Simulation summary

- GaP1−xSbx (x = 0.6875)/Ge1−xSnx (x = 0.125) on a (110) In0.35Ga0.65As substrate: HSE06+SOC valence band offset (GaP0.3125Sb0.6875 relative to Ge0.875Sn0.125) -0.165 eV, theoretical band gap Eg of GaP0.3125Sb0.6875 0.865 eV, theoretical band gap Eg of Ge0.875Sn0.125 0.115 eV
- GaAs1−xPx (x = 0.3125)/ZnxMg1−xSe (x = 0.75) on a (110) Ge substrate: HSE06+SOC valence band offset (GaAs0.6875P0.3125 relative to Zn0.75Mg0.25Se) 1.02 eV, theoretical band gap Eg of GaAs0.6875P0.3125 1.51 eV, theoretical band gap Eg of Zn0.75Mg0.25Se 2.55 eV
- β-Ga2O3/β-Al0.25In0.25Ga1.5O3 on a (010) β-Ga2O3 substrate: a dielectric-dependent hybrid+SOC (remark: this method failed a lab check: barrier for holes) valence band offset (β-Ga2O3 relative to β-Al0.25In0.25Ga1.5O3) -0.0284 eV
- β-Al0.5In0.25Ga1.25O3/β-(AlxGa1−x)2O3 (x = 0.25) on a (010) β-Ga2O3 substrate: a dielectric-dependent hybrid+SOC (remark: this method failed a lab check: barrier for holes) valence band offset (β-Al0.5In0.25Ga1.25O3 relative to β-Al0.5Ga1.5O3) 0.0342 eV
- InP/ZnxCd1−xSe (x = 0.5) on a (110) InP substrate: HSE06+SOC valence band offset (InP relative to Zn0.5Cd0.5Se) 0.431 eV, theoretical band gap Eg of InP 1.38 eV, theoretical band gap Eg of Zn0.5Cd0.5Se 1.75 eV
- InxGa1−xN (x = 0.1875)/GaN on a (0001) In0.1875Ga0.8125N substrate: HSE06+SOC (remark: this method failed a lab check: barrier for holes) valence band offset (In0.1875Ga0.8125N relative to GaN) 0.121 eV
- NaSbO3/AgSbO3 on a (001) LSAT substrate: a dielectric-dependent hybrid+SOC valence band offset (NaSbO3 relative to AgSbO3) -1.50 eV, theoretical band gap Eg of NaSbO3 3.63 eV, theoretical band gap Eg of AgSbO3 1.09 eV
- InxGa1−xN (x = 0.125)/AlxGa1−xN (x = 0.6875) on a (10−10) GaN substrate: HSE06+SOC (remark: this method failed a lab check: barrier for holes) valence band offset (In0.125Ga0.875N relative to Al0.6875Ga0.3125N) 0.509 eV